DFT results

compound & system & theory & remark & point-defect segregation energy from bulk TiSi$_{2}$ (negative if exothermic) [eV] \\
\hline
diffusion of the interstitial C along the coincidence interface of C54 TiSi2(001) with bcc Ta(110) & matched at 6:15 surface cells, rotated by 10.7°, Ta strained by 1.6% and 0.2%, with a the shortest axis and c the longest & r²SCAN & this method missed its lab check; an idealized interface; the defect probably lies lower away from the interface & -3.21 \\